First-principles data

CHCC on the Mo/Si-terminated (110) surface of tetragonal MoSi<sub>2</sub> | optB88-vdW//rev-vdW-DF2 (remark: the same calculation in rev-vdW-DF2 missed its lab check) | formation energy w.r.t. CH<sub>4</sub>(g) + H<sub>2</sub>(g) 4.31 eV
gaseous PbF3, name: lead trifluoride | binary-encounter-Bethe (BEB) theory on Hartree-Fock orbitals with an ωB97M-V threshold (remark: not checked against measurements; too low, as an outer core shell is left out) | σ<sub>max</sub> (total electron-impact ionization) 5.83 Å² | electron energy at which the ionization cross section peaks 108 eV
Si(111) with singly terminated top-layer atoms (5.2 per nm² carrying Cl instead of H, any others keeping H), recoil ejection of Cl from the surface, topmost Cl, bonded to 1 surface Si atom, initial velocity along the outward normal, 1.15 nm² supercell, T = 0 K | DFT-r2SCAN | initial length of the Cl–Si bond to the surface 2.07 Å | q(Cl) of the kicked atom (Bader partitioning, before recoil) -0.74 e
bare Ru(0001) vs. amorphous Si<sub>3</sub>N<sub>4</sub> (4.3 nm⁻² NH<sub>2</sub>, 4.3 nm⁻² NH), initial uptake of tetrakis(dimethylamido)titanium after the inhibitor (dimethylamino)trimethylsilane (100 Pa; a layer with a one-molecule gap in each cell wherever it stays), precursor pressure of 10 Pa | transition-state theory on rev-vdW-DF2//r²SCAN+rVV10 (no better than guessing on published processes) (remark: this method missed its lab check on sticking probabilities; first steps on ideal surfaces, not a film's selectivity; one patch of a glass that a learned potential made; the slab has a lower form; this approach missed its lab check on selectivity; uptake on Ru(0001) may be too high) | log10 of the ratio of the uptake rate on Ru(0001) to that on Si<sub>3</sub>N<sub>4</sub> at 150 °C 4.9 | log10 of the ratio of the uptake rate on Ru(0001) to that on Si<sub>3</sub>N<sub>4</sub> at 250 °C 5.5 | log10 of the ratio of the uptake rate on Ru(0001) to that on Si<sub>3</sub>N<sub>4</sub> at 350 °C 5.9
Cu(111) with an adatom, reaction Cu* + 2 HCl(g) + TMEDA(g) → CuCl2(TMEDA)(g) + H2(g) (TMEDA = tetramethylethylenediamine) at the added Cu atom (originally bonded to 3 Cu), cell area 1.37 nm² | r²SCAN+rVV10 (remark: not checked against measurements) | net reaction energy per atom removed -1.49 eV
(2×2)-O/Ru(0001) (0.25 ML, hcp hollow), O atom (bonded to H and C, and to Ru of the surface; donating an H bond to O) of intact adsorbed BuOH, adsorbed at a surface density of 0.99 × 10¹⁴ per cm² | RPBE ΔSCF on r²SCAN+rVV10 geometries (remark: not checked against measurements) | core-level O 1s binding-energy shift (relative to O bonded to H and C in gaseous BuOH, after adding the adsorbate-free surface's work function) -0.71 eV
Mo(110) with an adlayer of B atoms, A = 1.12 nm² | RPBE//rev-vdW-DF2 (remark: lies above a mixture of thinner and denser layers in rev-vdW-DF2) | average formation energy per adsorbed species at 2.7 per square nanometre, relative to BH<sub>3</sub> and H<sub>2</sub> in the gas phase -1.08 eV | average formation energy per adsorbed species at 8.0 per square nanometre, relative to BH<sub>3</sub> and H<sub>2</sub> in the gas phase -1.19 eV | average formation energy per adsorbed species at 14.3 per square nanometre, relative to BH<sub>3</sub> and H<sub>2</sub> in the gas phase -1.17 eV | average formation energy per adsorbed species at 16.9 per square nanometre, relative to BH<sub>3</sub> and H<sub>2</sub> in the gas phase -1.15 eV
dehydrated a-SiO<sub>2</sub> (1.4 free OH nm⁻², strained and exposed Si), reaction RuO4 → RuO4* (with its Ru=O added across a bond of the surface's Si, which opens), supercell area of 1.45 nm² | r²SCAN+rVV10 (remark: one patch of a glass that a learned potential made; the slab has a lower form) | product-state length of the newly formed Ru–O bond 2.00 Å | product-state length of the newly formed O–Si bond 1.64 Å
CH<sub>3</sub>NCHC(CH<sub>2</sub>)OH* -> CH<sub>3</sub>NCHC(CH<sub>2</sub>)O* + H* on δ-Ni<sub>2</sub>Si(100) with Ni termination, in the b < a < c setting | RPBE//rev-vdW-DF2 (remark: not checked against measurements) | ΔE of reaction with adsorbates at infinite separation 0.04 eV
gaseous Pd(OAc)2, name: bis(acetato)palladium | binary-encounter-Bethe (BEB) theory on Hartree-Fock orbitals with an ωB97M-V threshold (remark: not checked against measurements; Hartree-Fock's electronic state may differ from DFT's) | σ<sub>max</sub> (total electron-impact ionization) 18.2 Å² | electron energy at which the ionization cross section peaks 93 eV
otherwise hydrogen-covered silicon (110) surface, reaction SiH2Cl2(g) → SiH2Cl* + Cl* (dissociative adsorption) at two bonded surface atoms (bare Ge and bare Ge), surface supercell of 1.25 nm² | transition-state theory on HSE06-D3(BJ)//r²SCAN+rVV10 (remark: r2SCAN+rVV10 missed its lab check on barriers) | log10 k<sub>ads</sub>→TS (k in s⁻¹) at 800 °C 9.8 | log10 k<sub>ads</sub>→TS (k in s⁻¹) at 1000 °C 10.1
CH3 adsorbed on Si-terminated tetragonal WSi2(112) | rev-vdW-DF2 (remark: this method missed its lab check on binding energies) | G<sub>ads</sub> (harmonic), 10 Pa, 200 °C -1.66 eV | G<sub>ads</sub> (harmonic), 10 Pa, 300 °C -1.42 eV | G<sub>ads</sub> (harmonic), 10 Pa, 400 °C -1.19 eV